Hf3PTe3 (I4132) was studied in r2SCAN, where its ⟨q_Bader⟩(Hf) equals 1.69 e, its ⟨q_Bader⟩(P) equals -2.06 e and its ⟨q_Bader⟩(Te) equals -1.00 e.
Within r²SCAN+rVV10, C7H5ClN2O2 (#2) is found to have a ⟨q_Bader⟩(C) of 0.61 e, a ⟨q_Bader⟩(H) of 0.17 e, a ⟨q_Bader⟩(O) of -1.18 e, a ⟨q_Bader⟩(N) of -1.28 e and a ⟨q_Bader⟩(Cl) of -0.17 e.
Within r2SCAN, HfFeB3 (Cmcm) is found to have a ⟨q_Bader⟩(Hf) of 1.73 e, a ⟨q_Bader⟩(Fe) of 0.50 e and a ⟨q_Bader⟩(B) of -0.75 e.
Mg2Co5P3 (#36) was studied in r2SCAN, where its ⟨q_Bader⟩(Mg) equals 1.65 e, its ⟨q_Bader⟩(Co) equals -0.10 e and its ⟨q_Bader⟩(P) equals -0.94 e.
Within r2SCAN, ordered W0.5Mo0.5Si2 (#123) is found to have a ⟨q_Bader⟩(W) of 0.11 e, a ⟨q_Bader⟩(Mo) of 0.15 e and a ⟨q_Bader⟩(Si) of -0.07 e.
Within r2SCAN, Pd3Au12Zn (#123) is found to have a ⟨q_Bader⟩(Pd) of 0.08 e, a ⟨q_Bader⟩(Au) of -0.08 e and a ⟨q_Bader⟩(Zn) of 0.72 e.
Ba2Au4InSi3 (#115) was studied in r2SCAN, where its ⟨q_Bader⟩(Ba) equals 1.30 e, its ⟨q_Bader⟩(Au) equals -0.93 e, its ⟨q_Bader⟩(In) equals 0.48 e and its ⟨q_Bader⟩(Si) equals 0.21 e.
Ta5Mn4Ru (P4/mmm) was studied in r2SCAN, where its ⟨q_Bader⟩(Ta) equals 0.83 e, its ⟨q_Bader⟩(Mn) equals -0.72 e and its ⟨q_Bader⟩(Ru) equals -1.27 e.
Within r²SCAN+U, RbTlUCl6 (#163) is found to have a ⟨q_Bader⟩(Rb) of 0.90 e, a ⟨q_Bader⟩(Tl) of 0.78 e, a ⟨q_Bader⟩(U) of 2.44 e and a ⟨q_Bader⟩(Cl) of -0.69 e.
Tl2VCl5 (#123) was studied in r²SCAN+U+rVV10, where its ⟨q_Bader⟩(Tl) equals 0.80 e, its ⟨q_Bader⟩(V) equals 1.77 e and its ⟨q_Bader⟩(Cl) equals -0.67 e.
Y2IrIn (#123) was studied in r2SCAN, where its ⟨q_Bader⟩(Y) equals 1.59 e, its ⟨q_Bader⟩(Ir) equals -2.06 e and its ⟨q_Bader⟩(In) equals -1.13 e.
Within r²SCAN+rVV10, C2H10BGa (P212121) is found to have a ⟨q_Bader⟩(Ga) of 1.34 e, a ⟨q_Bader⟩(B) of 1.80 e, a ⟨q_Bader⟩(C) of -0.45 e and a ⟨q_Bader⟩(H) of -0.22 e.